niobium disulphide, ultrathin sheet
functional: DFT (PBE)
work function: 6.13 eV

NbSSe, sheet, on the lattice of MoSSe
functional: DFT (PBEsol)
remark: doubtful
work function: 5.45 eV

AuGaSSe, ultrathin sheet
functional: HSEsol
remark: doubtful: this k-mesh is coarse for a metal
work function: 4.84 eV

WVSSe₃, ultrathin sheet, at the lattice parameters of WMoSSe₃
functional: DFT (PBEsol)
remark: doubtful
work function: 5.32 eV

ReSSe, ultrathin sheet
functional: DFT (PBE)
work function: 4.30 eV

V₃Se₄S₂, ultrathin sheet
functional: r2SCAN meta-GGA
remark: doubtful
work function: 5.16 eV

CuO, sheet
functional: DFT (PBE)
work function: 4.98 eV

TaWS₂Se₂, ultrathin sheet
functional: PW91
remark: doubtful
work function: 5.71 eV

chromium antimony trisulfide, ultrathin sheet, biaxial in-plane strain ε = +2.4%
functional: WC
remark: doubtful
work function: 4.95 eV

AlVTe₄, ultrathin sheet
functional: DFT (PBE)
work function: 4.89 eV

tantalum(IV) telluride, ultrathin sheet
functional: MS2
work function: 4.58 eV

carbon, ultrathin sheet, uniaxial strain of +1.5% in the sheet plane, transverse to the shortest primitive vector
functional: HSE06 hybrid DFT
remark: doubtful
work function: 4.33 eV

ZrSeTe, ultrathin sheet, εyy = +1.6%, other strain components zero, y in-plane and ⊥ shortest lattice vector
functional: DFT (PBE)
work function: 4.92 eV

HfZrSe2Te2, sheet
functional: DFT (PBEsol)
work function: 4.95 eV

PbGeCTe, ultrathin sheet
functional: DFT (PBE)
remark: doubtful
work function: 3.16 eV

SrHfTe₆, ultrathin sheet, biaxial in-plane strain ε = +2%
functional: revPBE
remark: doubtful
work function: 5.06 eV